{"formula": "SrH2CdO2Cl2", "sg": "P3m1", "xc": "GGA-PBEsol", "electron effective mass [electron masses]": 0.42}